Q: What does r2SCAN on r2SCAN+rVV10 geometries give for intact adsorbed AlEt3 on O-covered Mo(110) (0.50 ML, threefold sites, 2×1) (0.89 nm⁻² coverage) (remark: at best metastable, as a reacted form is lower)?
A: The work function of the adsorbate-covered surface is 4.60 eV.

Task: estimate the r2SCAN on r2SCAN+rVV10 geometries result for reacted SiH2(NHtBu)2 (split into C8H21N2Si (on Ru) and H (on Ru)) on bare Ru(0001) (coverage 0.63 per nm²) (remark: other products may be lower).
Answer: work function of the adsorbate-covered surface 4.01 eV